Simulation summary

At the PBEsol on HSE06 geometries level, Ga on Al's site next to S on N's site in wurtzite AlN (P63mc) (charge 0, spin 1/2, about Cs symmetry, nucleus: S with 3 Al at 2.21 to 2.25 Å and 1 Ga at 2.36 Å, part of the defect, 2.36 Å from the atom with the most spin) shows a ³³S NQCC of -0.95 MHz and an atomic spin population (Voronoi partitioning) of -0.002 electrons.
According to DD-PBE0 on HSE06 geometries, N on C's site next to S on C's site in 4H-SiC (P63mc) (4H polytype, charge 0, spin 1/2, on the hexagonal site of C and the quasi-cubic site of C, about Cs symmetry, nucleus: S with 4 Si at 2.15 to 2.46 Å, part of the defect, 2.33 Å from the atom with the most spin) (remark: probably depends on the cell's size) has a ³³S NQCC of 7.72 MHz and an atomic spin population (Voronoi partitioning) of 0.020 electrons.